In₅BiSe₉ [Cm, No. 8] by rev-vdW-DF2 (remark: doubtful) => hole eff. mass (directional harmonic avg.) 0.831 m0
RuCuZn₂ [P4₂/mmc, No. 131] by DFT-r2SCAN => density of states N(E) averaged over approximately EF ± 0.4 eV 0.471 states/eV per atom, spin polarization near the Fermi level -27.72 %, highest spin magnetic moment among all atomic sites 0.980 μB, total-energy difference E − E(ordered Fm-3m) -8.113 meV atom⁻¹
Ca3Mg [Cmcm], -0.75% uniaxial strain along [001] by MS-B86bl => density of states N(E) averaged over approximately EF ± 0.2 eV 1.070 states/eV per atom
W₄MoGe₃ [I4/mcm, No. 140] by DFT-r2SCAN => calculated bandgap energy 0.00 eV
Ca2Ni2O5 [P4/mmm], +3.6% biaxial strain in the (110) plane by SCAN => calculated bandgap energy 0.00 eV
CaZnTeSO₈ [P3m1, No. 156] by DFT-PBEsol => heat of formation -1.54 eV/atom
CaIn₅O₈ [F-43m, No. 216], under 10 GPa by DFT-r2SCAN => atomic volume 13.5 Å^3/atom
HfBi2 [Pnma] by DFT-r2SCAN => cell length a 7.741 Å, b 4.162 Å, c 9.876 Å, density ρ 12.45 g/cm^3, mean nearest-neighbor separation 3.049 Å
SrPtSn [P2₁3, No. 198] by DFT (LDA) => density of states N(E) averaged over approximately EF ± 0.4 eV 0.382 states/eV per atom
BaCu [Pnma] by DFT-r2SCAN => density of states N(E) averaged over approximately EF ± 0.2 eV 0.617 states/eV per atom
Sr2UMgO6 [Fm-3m] by DFT-PBEsol => elastic stiffness c44 54.65 GPa, Hill-averaged Poisson ratio 0.290, vL (polycrystal) 5.546 km/s, S-wave velocity of the polycrystalline material 3.013 km/s, ΘD (elastic) 417.8 K
V2MoO8 [Cmm2] by GW (G₀W₀@PBE) => optical absorption threshold at 10 per micron 3.488 eV, reflectivity R(λ = 589 nm) 19.04 %, n(589 nm) 2.548, k (589 nm) 0.000, n(193 nm) 1.736, k (193 nm) 1.326